First-principles data

Q: What does DFT (LDA) give for trigonal Zr3S3Se2Te (P3m1, trigonal) (ε_biax = -2.4% in the (0001) plane)?
A: The volume is 22.2 Å3/atom.